First-principles data

CsPuSiS4 [P-1] was studied in r²SCAN+rVV10 shifted to the HSE06 gap, where its refractive index at 589 nm (at 29° from c) equals 2.07, its refractive index at 589 nm (at 20° from b) equals 2.15 and its refractive index at 589 nm (at 14° from a) equals 2.19.
Within r²SCAN shifted to the HSE06 gap, monoclinic K$_3$H$_3$F$_2$S$_2$O$_8$ [C2, monoclinic] is found to have a refractive index at 589 nm (at 52° from c) of 1.48, a refractive index at 589 nm (at 32° from a) of 1.50 and a refractive index at 589 nm (along b) of 1.50.
orthorhombic Pr$_4$O$_4$S$_3$ [Amm2, orthorhombic] was studied in r²SCAN shifted to the HSE06 gap, where its refractive index at 589 nm (along a) equals 2.66, its refractive index at 589 nm (along b) equals 2.28 and its refractive index at 589 nm (along c) equals 2.18.
Within r²SCAN shifted to the HSE06 gap, Mg2NbN3 [Cmc21] is found to have a refractive index at 589 nm (along a) of 2.44, a refractive index at 589 nm (along b) of 2.33 and a refractive index at 589 nm (along c) of 2.37.